DFT-r2SCAN run on zinc-blende CdS (F4̄3m) finished: Bader volume averaged over Cd sites = 20.8 Å3, Bader volume averaged over S sites = 30.0 Å3
r2SCAN+rVV10 run on NOF (P2₁2₁2₁) finished: Bader volume averaged over N sites = 10.5 Å3, Bader volume averaged over O sites = 13.9 Å3, Bader volume averaged over F sites = 15.7 Å3
r2SCAN+U run on LuPu2O6 (Immm) finished: Bader volume averaged over Lu sites = 11.5 Å3, Bader volume averaged over Pu sites = 14.6 Å3, Bader volume averaged over O sites = 12.0 Å3
r2SCAN+rVV10 run on BiSnSe3 (P21/m) finished: Bader volume averaged over Bi sites = 24.4 Å3, Bader volume averaged over Sn sites = 19.7 Å3, Bader volume averaged over Se sites = 33.0 Å3
r2SCAN+rVV10 run on Ba₂PtBi₅ (I4mm) finished: Bader volume averaged over Ba sites = 28.8 Å3, Bader volume averaged over Pt sites = 31.6 Å3, Bader volume averaged over Bi sites = 36.9 Å3
DFT-r2SCAN run on ZrRh4Zn2Al (P4/mmm) finished: Bader volume averaged over Zr sites = 11.9 Å3, Bader volume averaged over Rh sites = 18.5 Å3, Bader volume averaged over Zn sites = 11.2 Å3, Bader volume averaged over Al sites = 5.8 Å3
r2SCAN+rVV10 run on AuH3SI3 (Pc) finished: Bader volume averaged over Au sites = 22.9 Å3, Bader volume averaged over H sites = 5.6 Å3, Bader volume averaged over S sites = 26.1 Å3, Bader volume averaged over I sites = 43.8 Å3
DFT-r2SCAN run on Mg₃Ni₂Cu (Cmmm) finished: Bader volume averaged over Mg sites = 5.5 Å3, Bader volume averaged over Ni sites = 23.2 Å3, Bader volume averaged over Cu sites = 22.2 Å3
DFT-r2SCAN run on Mo₂Zn₉Al₃ (P3̄m1) finished: Bader volume averaged over Mo sites = 22.2 Å3, Bader volume averaged over Zn sites = 15.7 Å3, Bader volume averaged over Al sites = 11.9 Å3
DFT-r2SCAN run on Ba3Pt8Ga (R3m) finished: Bader volume averaged over Ba sites = 21.5 Å3, Bader volume averaged over Pt sites = 20.7 Å3, Bader volume averaged over Ga sites = 17.5 Å3
r2SCAN+rVV10 run on Pb₂U₃Se₈ (C2/m) finished: Bader volume averaged over Pb sites = 28.2 Å3, Bader volume averaged over U sites = 20.9 Å3, Bader volume averaged over Se sites = 36.8 Å3
DFT-r2SCAN run on SrO₂ (P4₂/mnm) finished: Bader volume averaged over Sr sites = 16.7 Å3, Bader volume averaged over O sites = 14.5 Å3
r2SCAN+rVV10 run on Hg2ZrS2 (P-3m1) finished: Bader volume averaged over Hg sites = 30.6 Å3, Bader volume averaged over Zr sites = 12.2 Å3, Bader volume averaged over S sites = 26.1 Å3
DFT-r2SCAN run on FeCo (C2/m) finished: Bader volume averaged over Fe sites = 11.1 Å3, Bader volume averaged over Co sites = 11.7 Å3
DFT-r2SCAN run on Sr₂Au₃ZnSn₄ (P4̄m2) finished: Bader volume averaged over Sr sites = 20.3 Å3, Bader volume averaged over Au sites = 28.8 Å3, Bader volume averaged over Zn sites = 18.8 Å3, Bader volume averaged over Sn sites = 25.6 Å3
r2SCAN+rVV10 run on Rb₂IrBrCl₅ (I4mm) finished: Bader volume averaged over Rb sites = 26.2 Å3, Bader volume averaged over Ir sites = 14.3 Å3, Bader volume averaged over Br sites = 31.6 Å3, Bader volume averaged over Cl sites = 28.3 Å3
r2SCAN+U run on La₃CrTi₃O₁₂ (P1) finished: Bader volume averaged over La sites = 17.2 Å3, Bader volume averaged over Cr sites = 7.4 Å3, Bader volume averaged over Ti sites = 6.7 Å3, Bader volume averaged over O sites = 12.7 Å3
DFT-r2SCAN run on AgSO₃F (P2₁) finished: Bader volume averaged over Ag sites = 19.9 Å3, Bader volume averaged over S sites = 3.7 Å3, Bader volume averaged over O sites = 15.2 Å3, Bader volume averaged over F sites = 14.2 Å3
r2SCAN+rVV10 run on Ba6Sb3IBr2 (C2/m) finished: Bader volume averaged over Ba sites = 31.4 Å3, Bader volume averaged over Sb sites = 59.2 Å3, Bader volume averaged over I sites = 54.6 Å3, Bader volume averaged over Br sites = 46.9 Å3
DFT-r2SCAN run on CdNiIO₆ (P3̄1c) finished: Bader volume averaged over Cd sites = 14.4 Å3, Bader volume averaged over Ni sites = 7.4 Å3, Bader volume averaged over I sites = 8.6 Å3, Bader volume averaged over O sites = 12.7 Å3
DFT-r2SCAN run on Au₅In₄Ga (P1) finished: Bader volume averaged over Au sites = 23.5 Å3, Bader volume averaged over In sites = 19.0 Å3, Bader volume averaged over Ga sites = 14.9 Å3
DFT-r2SCAN run on Ba₂ZnF₈ (C2/m) finished: Bader volume averaged over Ba sites = 22.9 Å3, Bader volume averaged over Zn sites = 7.9 Å3, Bader volume averaged over F sites = 13.5 Å3
DFT-r2SCAN run on SrAu₂Sn₂ (C2/m) finished: Bader volume averaged over Sr sites = 20.7 Å3, Bader volume averaged over Au sites = 27.3 Å3, Bader volume averaged over Sn sites = 26.1 Å3
DFT-r2SCAN run on Y₂CoRhGa (Imm2) finished: Bader volume averaged over Y sites = 15.9 Å3, Bader volume averaged over Co sites = 19.1 Å3, Bader volume averaged over Rh sites = 24.7 Å3, Bader volume averaged over Ga sites = 20.8 Å3
r2SCAN+rVV10 run on Rb₃Y₂ScSe₆ (C2/m) finished: Bader volume averaged over Rb sites = 27.8 Å3, Bader volume averaged over Y sites = 15.3 Å3, Bader volume averaged over Sc sites = 11.2 Å3, Bader volume averaged over Se sites = 37.5 Å3
r2SCAN+U run on K₂NaNpCl₆ (P2₁/c) finished: Bader volume averaged over K sites = 22.1 Å3, Bader volume averaged over Na sites = 9.3 Å3, Bader volume averaged over Np sites = 20.9 Å3, Bader volume averaged over Cl sites = 36.5 Å3
DFT-r2SCAN run on Ag4AuGa4 (I4/mmm) finished: Bader volume averaged over Ag sites = 17.2 Å3, Bader volume averaged over Au sites = 20.4 Å3, Bader volume averaged over Ga sites = 16.1 Å3
r2SCAN+rVV10 run on SrAs₂ (P2₁/c) finished: Bader volume averaged over Sr sites = 20.0 Å3, Bader volume averaged over As sites = 30.8 Å3
DFT-r2SCAN run on La₃Cu₃Al (Cmcm) finished: Bader volume averaged over La sites = 25.2 Å3, Bader volume averaged over Cu sites = 21.7 Å3, Bader volume averaged over Al sites = 20.8 Å3
r2SCAN+rVV10 run on C₁₃H₁₉NO₂ (P1̄) finished: Bader volume averaged over C sites = 8.2 Å3, Bader volume averaged over H sites = 6.3 Å3, Bader volume averaged over O sites = 17.4 Å3, Bader volume averaged over N sites = 13.9 Å3
r2SCAN+rVV10 run on Ta₄Pd₃Se₁₂ (C2/m) finished: Bader volume averaged over Pd sites = 17.1 Å3, Bader volume averaged over Ta sites = 13.1 Å3, Bader volume averaged over Se sites = 26.5 Å3
DFT-r2SCAN run on Pd2PtAl2 (Cmc21) finished: Bader volume averaged over Pd sites = 19.2 Å3, Bader volume averaged over Pt sites = 23.0 Å3, Bader volume averaged over Al sites = 6.0 Å3